DFT results

[r2SCAN with HSE06 band edges] ScBiO₃ (space group C2/c), O-site F (F(O)), 8f site at (0.15, 0.03, 0.83): donor level (0/+) above E_v = 3.49 eV, donor level (0/+) below E_c = 0.40 eV
[HSE06 hybrid DFT] ZnGaInO₄ (space group P2/m), Al-vacancy pair (Al(Zn)–V(Ga)), chemically ordered alloy (remark: Al_Zn–v_Ga(-2) can rearrange into a lower defect; Al_Zn–v_Ga can rearrange into a lower defect; v_Ga can rearrange into a lower defect): E_bind (Al(Zn)⁺ + V(Ga)³⁻ ⇌ (Al(Zn)–V(Ga))²⁻, energy cost of separating the pair) = 1.41 eV
[r2SCAN meta-GGA] ferruccite (NaBF₄), (010) facet, terminated by 2 F, with NaB beneath, from the bulk band edges: conduction band minimum below the vacuum level = 0.8 eV
[r2SCAN meta-GGA] CrB₄ (space group Pnnm), B and Cr on each other's sites, charge: 0 (remark: ends as another defect, in which an exchanged atom lies far from the site that it was given): formation energy of a close antisite pair = 6.21 eV
[r2SCAN meta-GGA] AlGaAg₂O₄ (space group P-3m1), (10-10) facet, AgO₂-terminated, with GaAl beneath: position of filled surface states above the valence band edge = 0.37 eV, isotropic surface stress f (tensile positive) = 2.0 N/m
[r2SCAN with HSE06 band edges] Y₂SrSi₃O₁₀ (space group P-1), Si-site Al (Al(Si)), Wyckoff position 2i (0.17, 0.86, 0.33) (remark: further charges may be stable): acceptor level (-/0) above E_v = 1.53 eV, acceptor level (-/0) below E_c = 5.28 eV
[r2SCAN+rVV10 with HSE06 band edges] MoTe₂ (space group P-6m2), Te vacancy (V(Te)), Wyck. 2h, x/a = 1/3, y/b = 2/3, z/c = 0.06, growth limit with the lowest defect E_f: charge-state 0 formation energy (E_F at the VB maximum) = 2.48 eV, charge-state -1 formation energy (E_F at the VB maximum) = 3.32 eV, charge-state -2 formation energy (E_F at the VB maximum) = 4.39 eV
[r2SCAN meta-GGA] Fe4AlSi3 (space group P4/mmm), (101) surface, ending in half a plane of Fe over 2 Si, 2 Fe and AlSi: work function φ = 4.7 eV
[HSE06 hybrid DFT] SrZnCrP₂O₈ (space group P-1), (-111) facet, terminated by Zn (out of ZnO), with O (out of ZnO) and O beneath, from the bulk band edges: VBM depth below vacuum = 5.3 eV
[r2SCAN meta-GGA] Sn₂Co₂₁B₆ (space group Fm-3m), neutral B vacancy (V(B)), boron-rich environment: defect formation enthalpy ΔH_f = 1.7 eV
[r2SCAN meta-GGA] double perovskite IrLuBa₂O₆, (111) facet, terminated by a half-occupied layer of Lu, with BaO₃ beneath: sphere-integrated magnetisation of the outermost iridium atoms = 0.76 μ_B
[r2SCAN+rVV10] Re₂O₁₃S₂ (space group Pba2): energy per unit area required to peel a layer from the bulk = 15.9 meV Å⁻², exfoliation energy = 38 meV/atom, vacuum level difference between the two sides of the monolayer = 1.52 eV, layer thickness d (between outermost atomic centres) = 4.46 angstrom
[r2SCAN+U] V₃SrO₈ (space group C2/m), (101) facet, terminated by 2 O, with 2 O and V beneath: isotropic surface stress f (tensile positive) = 1.7 N/m
[r2SCAN meta-GGA] RuAl6 (space group Cmcm), (001) surface, ending in half a plane of Al over Al: shift of the outer Al atoms toward the vacuum, relative to the slab midplane = 0.01 angstrom
[r2SCAN meta-GGA] Y2(CN2)3 (space group R-3c), (11-20) surface, ending in CN4 over 2 C: surface energy σ = 0.7 J/m2
[r2SCAN meta-GGA] Ga₆PdLa (space group P4/mmm), (001) facet, terminated by a half-occupied layer of La, with Ga beneath: surface energy σ = 1.2 J/m2